First-principles data

| Crystal | System | Functional | Remark | Result |
|---|---|---|---|---|
| low-density a-InGaZnO₄ (ρ = 5.53 g/cm³) | Ga atom (bonded to 4 O at 1.81 to 1.93 Å), quenched, defect-free, sample ID 7 | LAK on r2SCAN geometries | such values missed their lab check; a learned potential made the glass | C_Q(⁷¹Ga) 19.5 MHz |
| amorphous TiO2 with 4.1 OH per nm² | reaction OH* + AcOH → OAc* + H2O (AcOH = acetic acid), 1.46 nm² cell, gas at 10 Pa | transition-state theory on HSE06-D3(BJ)//r2SCAN+rVV10 | r2SCAN+rVV10 missed its lab check on sticking probabilities; one patch of a glass that a learned potential made | log10(net TOF / s⁻¹) at 150 °C, without competing reactions 4.5; log10(net TOF / s⁻¹) at 250 °C, without competing reactions 4.5; log10(net TOF / s⁻¹) at 350 °C, without competing reactions 4.4; log10(net TOF / s⁻¹) at 450 °C, without competing reactions 4.4 |
| bare RuAl (110) substrate | C atom (in C14H17Ru; bonded to 3 C and Ru; one of 2 alike) of reacted Ru(EtCp)2 (split into C14H17Ru (on Al and Ru) and H (on Ru)), at a coverage of 1.00/nm² | r2SCAN ΔSCF on r2SCAN+rVV10 geometries | its lab check passed, but had no case like this; other products may be lower | C 1s binding energy (referenced to the Fermi level, calibrated to one measured line) 284.65 eV |
| (2×1)-reconstructed Si(100) surface with each dimer atom capped by a single H | etch step (*Si)2(*SiH)SiCl + H2O(g) → (*Si)2SiCl(OH) + *SiH2 (H2O breaking the Si-Si dimer bond), computational cell spanning 1.18 nm² in the surface plane | transition-state theory on r2SCAN+rVV10 | this method missed its lab check on barriers | log₁₀[r(1 Torr, 25 °C)/s⁻¹] for reaction from the gas phase (r per free site) -15.8; log₁₀[r(1 Torr, 250 °C)/s⁻¹] for reaction from the gas phase (r per free site) -8.1; log₁₀[r(1 Torr, 600 °C)/s⁻¹] for reaction from the gas phase (r per free site) -3.8; log10 of the rate constant in s⁻¹ for passage from the adsorbed state through the TS at 25 °C -10.0; log10 of the rate constant in s⁻¹ for passage from the adsorbed state through the TS at 250 °C -0.9 |